Simulation summary

r2SCAN with HSE06 band edges run on Sr/AlSb (110) (remark: this method failed a lab check: a barrier's change between two contacts on one III–V crystal; this method failed a lab check: a barrier's change between two nitrides or other such compounds on Si or Ge) finished: electron barrier height = 0.67 eV, hole barrier height = 0.90 eV
r2SCAN+rVV10 with HSE06 band edges run on hexagonal Ru (0001)/monoclinic Nb2O5 (100) interface (remark: this method failed a lab check: a barrier's change between two metals on one substrate) finished: electron barrier height = 0.42 eV, hole barrier height = 3.69 eV
r2SCAN+rVV10 with HSE06 band edges run on trigonal Sb2Te (0001)/trigonal BaZnO2 (0001) interface (remark: this method failed a lab check: a barrier's change between two metals on one substrate) finished: electron barrier height = 1.81 eV, hole barrier height = 2.17 eV
r2SCAN+rVV10 with HSE06 band edges run on monolayer Sb2Te3 on In(101) (remark: this method failed a lab check: a barrier's change between two contacts, against spectra) finished: electron barrier height = -0.263 eV, hole barrier height = 0.997 eV
r2SCAN with HSE06 band edges run on Mo3Ge/AlN (10-10) (remark: this method failed its lab check) finished: electron barrier height = 2.54 eV, hole barrier height = 3.07 eV
r2SCAN+rVV10 with HSE06 band edges run on monolayer HfSe2/Cu3Au (111) (remark: this method failed a lab check: a barrier's change between two contacts, against spectra) finished: electron barrier height = 0.195 eV, hole barrier height = 0.941 eV
r2SCAN with HSE06 band edges run on V3B2 on 6H-SiC(0001) (remark: this method failed its lab check) finished: electron barrier height = 0.69 eV, hole barrier height = 2.22 eV
r2SCAN with HSE06 band edges run on Pt3Pb/InGaAs2 (001) (remark: this method failed its lab check) finished: electron barrier height = 0.08 eV, hole barrier height = 0.44 eV